Simulation summary

crystal & space group & case & theory & remark & result \\
\hline
OH overlayer on the Si-terminated (011) face of IrSi (b < a < c axis setting) & - & cell cross-section 1.57 nm^2 & optB88-vdW//rev-vdW-DF2 & not checked against measurements; the surface itself rearranges; lies above a mixture of thinner and denser layers in rev-vdW-DF2; the thin slab's top layer has slid & mean formation energy per adsorbate (15.3 per nm², against H2O(g) and H2(g)) -0.54 eV \\
gas-phase electron-impact dissociative ionization e + SiOBr → SiBr⁺ + O + 2e & - & - & B2GP-PLYP-D3(BJ)//ωB97X-D3(BJ) & not checked against measurements & thermochemical threshold energy at 0 K 12.84 eV \\
P42/nmc-phase ZrO$_{2}$ whose cation sites are 12.5% Gd and whose O sites are 3.12% vacant, the vacancies compensating the dopant & - & zero stress, one Zr$_{28}$Gd$_{4}$O$_{62}$ special quasirandom structure (SQS) & HSE06 on r²SCAN+rVV10 geometries & not checked against measurements; a more distorted form of the stress-free polar phase is lower; 4f levels left out & highest filled level relative to the polar Pca21 phase's (aligned at the anions) -0.05 eV; lowest empty level relative to the polar Pca21 phase's (aligned at the anions) 0.51 eV \\
a-In–Ga–Zn–O with cation ratio In:Ga:Zn = 3:2:1 & - & In atom (neighbours O at 2.06, 2.10, 2.12, 2.18, 2.28 and 2.43 Å; nearest metal Ga at 3.15 Å; 4.6 Å from the defect) at an O vacancy (charge +1; the missing O was bonded to 1 In and 2 Ga; nearest metals In at 2.1 Å, Ga at 2.2 Å, Ga at 2.4 Å, Ga at 3.2 Å and In at 3.8 Å) & HSE06 on r²SCAN geometries & a learned potential made the glass; this form is never the stable one in HSE06 & net s spin on the atom (in its PAW sphere) 0.002 electrons; net p spin on the atom (in its PAW sphere) 0.001 electrons; net d spin on the atom (in its PAW sphere) 0.000 electrons \\
SiH$_{2}$Cl* dissociation to SiH$_{2}$* + Cl* at the (321) surface of molybdenum & - & - & optB88-vdW//rev-vdW-DF2 & the same calculation in rev-vdW-DF2 missed its lab check; further bonds break past the saddle & activation barrier from the adsorbed reactant 0.15 eV \\
Mg-doped polar orthorhombic Hf$_{0.5}$Zr$_{0.5}$O$_{2}$ (Pca2₁) with Mg on 3.12% of cation sites and charge-compensating vacancies on 1.56% of O sites & - & (001) film, -1% biaxial strain, one Zr$_{16}$Hf$_{15}$MgO$_{63}$ SQS, lowest-barrier unconstrained switching path found, 32 f.u. & LDA & not checked against measurements; the path passes a structure below both polar states & switching barrier 32.2 meV per formula unit \\
TaAl$_{3}$ & No. 139 & Al_Ta-V_Ta pair, Strukturbericht D0_22 & r²SCAN & not checked against measurements & migration volume (in the basal plane) 7.2 Å³; Vineyard attempt frequency (in the basal plane) 730 THz; magnitude of the saddle's imaginary frequency (in the basal plane) 3.0 THz \\
amorphous SiO$_{2}$ with 4.1 Si-CH$_{3}$ groups/nm² & - & intact adsorbed GaEt3, adsorbate coverage of 0.69 per nm² & r²SCAN on r²SCAN+rVV10 geometries & one small patch, and a learned potential made the glass & shift of the vacuum level by the adsorbate (relative to the adsorbate-free surface) 0.35 eV \\
H loss from CH$_{3}$CHCH* to give CH$_{3}$CCH* and H* on the Si-terminated (10-11) facet of hexagonal-phase MoSi$_{2}$ & - & - & RPBE//rev-vdW-DF2 & - & activation barrier from the adsorbed reactant 0.88 eV \\
the gas-phase ion-pair formation e⁻ + SiH2(py) → SiH2⁻ + pyridine⁺ + e⁻ & - & py: pyridine & B2GP-PLYP-D3(BJ)//ωB97X-D3(BJ) & not checked against measurements & thermochemical threshold energy at 0 K 9.43 eV \\
Au & No. 225 & boron in an interstitial position & PBEsol & not checked against measurements & formation energy relative to that of B's most stable site 0.00 eV \\
ZrO$_{2}$ + 3.12 at.% Ba (cation basis), orthorhombic Pbca, antipolar, with 1.56% of O sites empty to balance the dopant charge & - & epitaxially strained to the (001) plane of the polar phase at +1% biaxial strain, in its own lowest-energy orientation, single Zr$_{31}$BaO$_{63}$ SQS & HSE06 on r²SCAN+rVV10 geometries & not checked against measurements & calculated band gap (counting any defect levels) 5.32 eV \\
a-In–Ga–Zn–O with cation ratio In:Ga:Zn = 1:1:4 & - & Zn atom (bonded to 4 O at 1.94 to 2.07 Å), defect-free quenched configuration #2 & HSE06 on r²SCAN geometries & such values missed their lab check; a learned potential made the glass & quadrupole coupling C_Q of ⁶⁷Zn -19.1 MHz \\
gas-phase reaction e + SeOCl$_{2}$ → SeOCl + Cl⁺ + 2e & - & - & CCSD(T)//ωB97X-D3(BJ) & not checked against measurements & thermochemical threshold energy at 0 K 15.10 eV \\
amorphous Al$_{2}$O$_{3}$ surface bearing 7.2 OH groups per nm² & - & reaction O-H* + WF6 → O-WF5* + HF at a full inhibitor layer of aniline (bound by aniline + OH* → C6H6N* + H2O; 4.5 per nm²), simulation cell cross-section 1.11 nm² & r²SCAN+rVV10 & not checked against measurements; a higher saddle may lie on the way; an unconfirmed saddle; one patch of a glass that a learned potential made; the slab has a lower form & transition-state energy (relative to the separated reactants) 2.01 eV; activation barrier (from the adsorbed state) 2.32 eV; shift of the transition-state energy by the inhibitor (inhibited less uninhibited surface, each at its best site) 2.73 eV \\
Ge–O bond cleavage in Ge(OH)$_{3}$-OSiH$_{3}$, a cluster model of oxidized SiGe, via acidic hydrolysis with H$_{3}$O⁺ in aqueous solution & - & associative pathway, 3 additional explicit waters, etchant concentration 1 mol/L & ωB97M-V/C-PCM//B3LYP-D4 & this method missed its lab check; probably too high, as the hydronium must stay beside the bond & Gibbs energy of the reactant complex relative to the separated reactants (25 °C) 28.6 kJ/mol; Gibbs energy of the first transition state relative to the separated reactants (Ge-O forms, 25 °C) 53.0 kJ/mol; Gibbs energy of the first intermediate relative to the separated reactants (adduct, 25 °C) 52.6 kJ/mol; Gibbs energy of the second intermediate relative to the separated reactants (adduct, 25 °C) 59.5 kJ/mol; Gibbs energy of the third transition state relative to the separated reactants (Ge-O breaks and H transfer, 25 °C) 60.5 kJ/mol; Gibbs energy of the product complex relative to the separated reactants (25 °C) 60.0 kJ/mol \\
C & Fd-3m & interstitial Co, charge -1, no free-carrier scattering, 1e20 defects/cm³, 300 K, relaxation-time approximation & PBEsol (partly with r²SCAN force constants) + T-matrix and Boltzmann transport & the same calculation in r2SCAN missed its lab check on dopants that give free carriers; from a small supercell, whose images affect the defect strongly & phonon frequency (below which 50% of the heat is carried) 6.5 THz; phonon mean free path (below which 50% of the heat is carried) 210 nm \\
monoclinic HfO$_{2}$ & - & interstitial titanium ($\mathrm{Ti_{i}}$) diffusion, path: the lowest for long-range travel along one line, charge +4 & HSE06 & a rival form or path lies close; not checked against measurements & lowest principal value of the saddle's elastic dipole less the ground state's orientation average (positive if it expands the crystal) 0.0 eV; middle principal value of the saddle's elastic dipole less the ground state's orientation average (positive if it expands the crystal) 6.2 eV; highest principal value of the saddle's elastic dipole less the ground state's orientation average (positive if it expands the crystal) 21.1 eV \\
gas-phase reaction Si(CH3)3(N(CH3)2) + B(OH)(OSiH3)2 → Si(CH3)3(OB(OSiH3)2) + HN(CH3)2 & - & second reactant: a molecular model of boron's hydroxyl; surface modeled: silica & ωB97M-V//ωB97X-D3(BJ) & - & Eckart tunneling factor at the highest transition state (100 °C) 1; Eckart tunneling factor at the highest transition state (200 °C) 1; Eckart tunneling factor at the highest transition state (300 °C) 1; Eckart tunneling factor at the highest transition state (400 °C) 1 \\
P42/nmc-phase HfO$_{2}$ with 1.56% O-site vacancies left uncompensated & - & variable-cell relaxation to zero stress, Hf$_{32}$O$_{63}$ supercell & r²SCAN+rVV10 & - & effective coordination number of Hf 6.5; mean bond length of Hf 2.139 Å; effective coordination number of O 3.3; mean bond length of O 2.138 Å \\
the aqueous equilibrium [Fe(H2O)6]³⁺ + C10H12N2O8⁴⁻ ⇌ [Fe(C10H12N2O8)(H2O)]⁻ + 5 H2O & - & ligand, in any protonation state: ethylenediaminetetraacetate & r²SCAN-D4/SMD//B3LYP-D4 with no outer waters & the same calculation in ωB97M-V/SMD missed its lab check; the method's mean absolute error on like measurements is 8.8 log units; a ligand is largely a radical, so the oxidation state is only formal & log10 of the binding constant at 25 °C 73.9 \\
gas-phase reaction SiH2(NMe2)2 + H2O → SiH2(NMe2)(OH) + HNMe2 & - & - & ωB97M-V//PBE0-D3(BJ) & not checked against measurements; the barrier from the reactants' complex may be much higher & activation enthalpy at 298 K (one step, from separated reactants) 61.2 kJ/mol; Gibbs energy of activation at 298 K and 1 bar (one step, from separated reactants) 109 kJ/mol; Gibbs energy of activation at 500 K and 1 bar (one step, from separated reactants) 141 kJ/mol; Gibbs energy of activation at 700 K and 1 bar (one step, from separated reactants) 173 kJ/mol \\
elementary step CH$_{3}$NHC* → CH$_{3}$NC* + H* on the Ni-terminated (100) surface of δ-Ni$_{2}$Si (axes b < a < c) & - & - & harmonic transition-state theory on r²SCAN+rVV10//rev-vdW-DF2 & the same calculation in rev-vdW-DF2 missed its lab check on barriers & log10 of the forward rate constant in s⁻¹ (200 °C) 3.3; log10 of the forward rate constant in s⁻¹ (300 °C) 5.2; log10 of the forward rate constant in s⁻¹ (400 °C) 6.6; log10 of the backward rate constant in s⁻¹ (300 °C, per site at unit coverages) 0.9 \\
LuNiAl2 & Cmcm & r2SCAN structure, axes a < c < b & r²SCAN + Boltzmann transport with a constant mean free path & this method missed its lab check; a component's sign depends on the scattering that is assumed; so anisotropic that a polycrystal's value can lie far from the mean & ordinary weak-field Hall coefficient at 295 K (negative if electron-like) (field along a) 1.50 ×10⁻¹⁰ m³/C; ordinary weak-field Hall coefficient at 295 K (negative if electron-like) (field along b) 4.33 ×10⁻¹⁰ m³/C; ordinary weak-field Hall coefficient at 295 K (negative if electron-like) (field along c) 2.51 ×10⁻¹⁰ m³/C; ordinary weak-field Hall coefficient at 295 K (negative if electron-like) (averaged over directions) 2.78 ×10⁻¹⁰ m³/C \\
anatase cell of 8 TiO$_{2}$ units with 1 of its titanium atoms replaced by silicon & - & (001)-oriented film under +2% biaxial strain, space group P-42m, axes of the ideal anatase cell with a ≤ b, single domain, 0 K, constant strain & LDA & the same calculation in r2SCAN+rVV10 missed its lab check & mean static permittivity 50.8; static permittivity normal to the film 23.0; static permittivity along a 64.7; static permittivity along b 64.7; static permittivity along c 23.0 \\
the gas-phase dissociative ionization e⁻ + PdCl2(PMe3) → PdCl(PMe3)⁺ + Cl + 2 e⁻ & - & - & B2GP-PLYP-D3(BJ)//ωB97X-D3(BJ) & not checked against measurements & thermochemical threshold energy at 0 K 10.44 eV \\
wurtzite-phase ZnO (0001) layer between two grounded N-terminated TaN (111) contacts & - & single-domain film of 8 cation layers, sharp interfaces, rocksalt TaN electrodes strained to the film lattice & PBEsol with a finer k-mesh on r²SCAN+rVV10 geometries & the same calculation in HSE06 missed its lab check; an electrode reconstructed; sensitive to the k-mesh; carriers spilled into the film in r2SCAN+rVV10, so barriers and fields reflect a pinned band edge, not the interface & electron barrier (interface that the polarization points away from) -0.83 eV; electron barrier (interface that the polarization points toward) -0.24 eV; hole barrier (interface that the polarization points away from) 1.54 eV; hole barrier (interface that the polarization points toward) 0.95 eV \\
2H-MoS$_{2}$ (P63/mmc) with a substitutional P_S density of 3.7×10²⁰ cm⁻³ (1% of the S sublattice) & - & non-SOC calculation, bulk layered phase, ordered array of charge-neutral dopants, undoped lattice constants from r2SCAN+rVV10 & TASK on r²SCAN+rVV10 geometries & the same calculation in HSE06 missed its lab check & optical effective mass along c (undoped host with as many holes in rigid bands) 0.874 m_e; optical effective mass perpendicular to c (undoped host with as many holes in rigid bands) 0.703 m_e \\
oxidation of the Ge–Si bond in the SiGe cluster model Ge(SiH$_{3}$)(OH)$_{2}$-SiH$_{3}$ by H$_{2}$O$_{2}$ in aqueous solution & - & no further explicit waters, etchant at 1 mol/L, one-step oxidation & PBE0-D3(BJ)/SMD//B3LYP-D4 & this method missed its lab check; the change with temperature is unreliable; B3LYP-D4 and ωB97M-V disagree, so the saddle may be misplaced; a lower path may exist; ωB97M-V's barriers for Ge and SiGe are far above those from measured etch rates & log10 of the Eyring rate per bond in s⁻¹ (80 °C, 1 mol/L of etchant) -7.9 \\
amorphous In-Ga-Zn oxide (In:Ga:Zn = 2:3:1) & - & In atom (bonded to 6 O; 3.54 Å from the defect) at an O vacancy (charge +2; the missing O was bonded to 2 In, 1 Ga and 1 Zn; nearest metals Ga at 1.7 Å, Zn at 2.1 Å, In at 2.4 Å, In at 2.5 Å and In at 3.5 Å) & r²SCAN & not checked against measurements; a learned potential made the glass; includes a lasting rearrangement of the glass; without the cell's charged background, about 0.2 eV higher per unit of positive charge; with the core hole its sign may differ & initial-state In 1s binding-energy shift (relative to its element's mean in the defect-free film) -0.39 eV; initial-state In 1s binding-energy shift (relative to the same atom without the defect) 0.00 eV \\
gas-phase reaction HCHO → HCO + H & - & - & a collision-limit estimate on ωB97M-V//PBE0-D3(BJ) with Lindemann falloff & not checked against measurements & log10 of an upper bound on the rate constant in s⁻¹ (300 °C, in 100 Pa of N2) -22.2 \\
AlTi & No. 123 & interstitial nitrogen ($\mathrm{N_{i}}$) diffusion, slowest axis ∥ [001] & RPBE + harmonic transition-state theory on rescaled r²SCAN geometries and vibrations & not checked against measurements; run without spin, though r2SCAN would give the crystal moments; reaching this path from the most stable site may cost more & log10 of the diffusivity in m²/s (100 °C) -35.3; log10 of the diffusivity in m²/s (400 °C) -22.0; log10 of the diffusivity in m²/s (800 °C) -15.9; activation energy of diffusion (Arrhenius slope at 400 °C) 2.20 eV; log10 of the diffusion prefactor D0 in m²/s (400 °C) -5.5 \\